Formula  Case  Theory  Remark  Result
a-InGaZnO (In:Ga:Zn = 1:3:6)  Zn atom (bonded to 4 O at 1.89 to 2.01 Å), no defects, quench #4  HSE06 on r2SCAN geometries  such values missed their lab check; a learned potential made the glass  ⁶⁷Zn quadrupolar coupling constant C_Q -19.5 MHz
amorphous InGaZnO$_4$ quenched at 270 K/ps  Zn atom (bonded to 4 O; 2.86 Å from the defect) at an O vacancy holding two H (charge +2; as one H on metal and a hydroxyl; the missing O was bonded to 2 In, 1 Ga and 1 Zn; nearest metals Ga at 1.7 Å, Zn at 2.2 Å, In at 2.3 Å, In at 2.3 Å and In at 3.7 Å)  HSE06 on r2SCAN geometries  such values missed their lab check; a learned potential made the glass  ⁶⁷Zn quadrupolar coupling constant C_Q 22.0 MHz
a-InGaZnO (In:Ga:Zn = 2:1:3)  Zn atom (bonded to 4 O at 1.93 to 2.10 Å), no defects, quench #2  r2SCAN  such values missed their lab check; a learned potential made the glass; the sign means little, as η is near 1  ⁶⁷Zn quadrupolar coupling constant C_Q -18.7 MHz; electric-field-gradient (EFG) asymmetry η 0.94
a-InGaZnO (In:Ga:Zn = 1:1:4)  Zn atom (bonded to 5 O; to 4 O without the defect; 2.59 Å from the defect) at interstitial H (charge -1; as a hydroxyl; nearest metals Zn at 2.5 Å, In at 2.5 Å, Zn at 2.6 Å, Zn at 2.6 Å and In at 2.7 Å)  HSE06 on r2SCAN geometries  such values missed their lab check; a learned potential made the glass; it may ionize in a larger cell; metals trap two of the electrons, and in HSE06 such forms are almost never as stable as charge +1; includes a lasting rearrangement of the glass  ⁶⁷Zn quadrupolar coupling constant C_Q 22.4 MHz
a-InGaZnO (In:Ga:Zn = 2:1:1)  Zn atom (bonded to 4 O; 2.71 Å from the defect) at interstitial H (charge -1; as a hydroxyl; nearest metals In at 2.6 Å, Zn at 2.6 Å, In at 2.6 Å, In at 2.6 Å and Zn at 2.7 Å)  LAK on r2SCAN geometries  such values missed their lab check; a learned potential made the glass; it may ionize in a larger cell; metals trap two of the electrons, and in HSE06 such forms are almost never as stable as charge +1  ⁶⁷Zn quadrupolar coupling constant C_Q 18.3 MHz
a-InGaZnO (In:Ga:Zn = 1:1:2)  Zn atom (bonded to 4 O; 3.53 Å from the defect) at interstitial H (charge -1; as H on metal; nearest metals Zn at 1.7 Å, In at 1.9 Å, Ga at 2.9 Å, Zn at 3.4 Å and Zn at 3.5 Å)  LAK on r2SCAN geometries  such values missed their lab check; a learned potential made the glass; usually not the lowest form at this charge  ⁶⁷Zn quadrupolar coupling constant C_Q -12.9 MHz
amorphous In-Zn oxide (In:Zn = 1:3)  Zn atom (bonded to 3 O; 3.08 Å from the defect) at interstitial H (charge -1; as a hydroxyl; nearest metals Zn at 2.3 Å, Zn at 2.4 Å, Zn at 2.5 Å, Zn at 2.7 Å and Zn at 2.9 Å)  r2SCAN  such values missed their lab check; a learned potential made the glass; it may ionize in a larger cell; metals trap two of the electrons, and in HSE06 such forms are almost never as stable as charge +1; includes a lasting rearrangement of the glass  ⁶⁷Zn quadrupolar coupling constant C_Q 47.8 MHz; electric-field-gradient (EFG) asymmetry η 0.45
amorphous oxide of In and Zn in the atomic ratio 1:5  Zn atom (bonded to 4 O; 3.44 Å from the defect) at interstitial H (charge -1; as H on metal; nearest metals Zn at 1.6 Å, Zn at 1.7 Å, Zn at 2.7 Å, Zn at 2.7 Å and Zn at 2.8 Å)  HSE06 on r2SCAN geometries  such values missed their lab check; a learned potential made the glass; usually not the lowest form at this charge  ⁶⁷Zn quadrupolar coupling constant C_Q 26.8 MHz